Computed values

With SevenNet-0+D3(BJ) (machine-learned potential), we obtain for SnHf2SiO8 (space group Cmm2) a lowest optical phonon at the zone centre (negative if imaginary) of 95.88 cm⁻¹.

Calculations on Fe2CoPd (space group Cmmm) (+2% (010) biaxial strain) with PBEsol yield a lattice constant a of 5.638 Å, a lattice constant b of 12.52 Å, a lattice constant c of 2.755 Å, a density of 9.464 g/cm³, a mean distance to the nearest neighbour of 2.425 Å and a shortest distance from Fe to its first shell of neighbours of 2.266 Å.

Calculations on SnWO5 (space group Pm) (under 5 GPa) with PBE yield a longest distance from O to its first shell of neighbours of 2.178 Å and a change in volume of -5.357 %.

Calculations on Cd2Zn2Se3Te (space group Cm) (-3% (001) biaxial strain) with Stillinger-Weber (force field) yield a volume of 25.6 Å³/atom.